Compound & Symmetry & Case & Functional & Remark & Result \\
\hline
AlIn$_{5}$ & Fmmm & gallium incorporated on the aluminum sublattice, site fraction 1/4 & HSEsol & - & density of states within about 0.4 eV of the Fermi level 0.377 states/eV per atom \\
Al$_{3}$Ga$_{2}$O$_{8}$ & C2/m & - & r2SCAN+D4 & - & density of states within about 0.4 eV of the Fermi level 0.384 states/eV per atom \\
Ti3NbGe8 & C222 & W substituting for Ti (site 2 of 2), 1 in 6 & DFT-PBEsol & - & density of states within about 0.4 eV of the Fermi level 0.390 states/eV per atom \\
PdCoRh$_{2}$Sc$_{4}$ & R$\bar{3}$m & - & DFT (r2SCAN) & doubtful: a missing or small moment may come from starting with too little spin, or none & density of states within about 0.4 eV of the Fermi level 0.559 states/eV per atom \\
PtRh$_{2}$Mg & P4/mmm & palladium incorporated on the rhodium sublattice, site fraction 1/16 & hybrid DFT (HSE06) & - & density of states within about 0.4 eV of the Fermi level 0.481 states/eV per atom \\
Ag$_{4}$HfMg$_{5}$ & P4/mmm & - & DFT (r2SCAN) & - & density of states within about 0.4 eV of the Fermi level 0.424 states/eV per atom \\
Al$_{8}$PdTi$_{2}$ & P4/mmm & magnesium incorporated on the titanium sublattice, site fraction 1/8 & DFT (r2SCAN) & - & density of states within about 0.4 eV of the Fermi level 0.427 states/eV per atom \\
A15 PdV$_{3}$ & - & calcium incorporated on the vanadium sublattice, Ca doping level: 8.33% & HISS & - & density of states within about 0.4 eV of the Fermi level 0.549 states/eV per atom \\
Sr2Pd2Zn3 & C2/m & neutral Zn vacancy (4-fold site), 28-atom cell & DFT (r2SCAN) & - & density of states within about 0.4 eV of the Fermi level 0.422 states/eV per atom \\
A15 AuV$_{3}$ & - & zinc incorporated on the gold sublattice, site fraction 1/8 & r2SCAN+D3(BJ) & - & density of states within about 0.4 eV of the Fermi level 1.241 states/eV per atom \\
Pt$_{6}$Fe$_{4}$WMo & I4/mmm & - & DFT-PBEsol & - & density of states within about 0.4 eV of the Fermi level 0.752 states/eV per atom; spin polarisation near the Fermi level -22.72 %; largest spin moment on one atom 2.894 μB; energy of mixing from MoFe2Pt3 and WFe2Pt3 in the P4/mmm structure -1.939 meV/atom \\
Ni$_{8}$YLa$_{3}$ & Cm & - & DFT (LDA) & - & density of states within about 0.4 eV of the Fermi level 0.649 states/eV per atom \\
Ti2Ir2Co2ZnGa & P-4m2 & Hf substituting for Ti (site 2 of 2), 1 in 8 & N12 & - & density of states within about 0.4 eV of the Fermi level 0.476 states/eV per atom; spin polarisation near the Fermi level 36.87 %; net spin moment of the cell 4.043 μB; largest spin moment on one atom 0.554 μB \\
LaYBi & P4/nmm & neutral Y vacancy, 24-atom cell & DFT-PBEsol & - & density of states within about 0.4 eV of the Fermi level 1.151 states/eV per atom \\
Al$_{3}$Pd & Pnma & - & r2SCAN+D3(BJ) & - & density of states within about 0.4 eV of the Fermi level 0.235 states/eV per atom \\
AuPd$_{4}$Ba$_{2}$Sb$_{3}$ & P$\bar{4}$m2 & neutral palladium-site vacancy (site 2 of 3), periodic cell with 30 atoms & DFT (r2SCAN) & - & density of states within about 0.4 eV of the Fermi level 0.501 states/eV per atom \\
half-Heusler BiPdYb & - & neutral antisite ytterbium on the bismuth sublattice, periodic cell with 24 atoms & hybrid DFT (HSE06) & - & density of states within about 0.4 eV of the Fermi level 0.819 states/eV per atom \\
Al$_{3}$ZnBa & I4mm & neutral interstitial aluminum, periodic cell with 45 atoms & DFT (r2SCAN) & - & density of states within about 0.4 eV of the Fermi level 0.295 states/eV per atom \\
GaCuZr & Imm2 & neutral gallium-site vacancy, periodic cell with 24 atoms & DFT-PBEsol & - & density of states within about 0.4 eV of the Fermi level 0.734 states/eV per atom \\
CrFrN$_{2}$ & Fd$\bar{3}$m & manganese incorporated on the chromium sublattice, site fraction 1/8 & rMS-RPBEl & - & density of states within about 0.4 eV of the Fermi level 0.392 states/eV per atom \\
FeNb$_{3}$Zr$_{2}$ & R$\bar{3}$m & molybdenum incorporated on the iron sublattice, site fraction 1/4 & AM05 & - & density of states within about 0.4 eV of the Fermi level 1.018 states/eV per atom \\
Ni$_{2}$Co$_{3}$V & C2/m & - & MS1 & doubtful & density of states within about 0.4 eV of the Fermi level 0.706 states/eV per atom; spin polarisation near the Fermi level -35.67 %; largest spin moment on one atom 1.769 μB \\
InNb$_{6}$Ta & Pm$\bar{3}$ & neutral antisite niobium on the tantalum sublattice, periodic cell with 32 atoms & r2SCAN+D3(BJ)-ATM & - & density of states within about 0.4 eV of the Fermi level 0.936 states/eV per atom \\
Rh$_{4}$BaSi$_{4}$ & I4/m & germanium incorporated on the silicon sublattice, site fraction 1/12 & DFT-PBEsol & - & density of states within about 0.4 eV of the Fermi level 0.358 states/eV per atom \\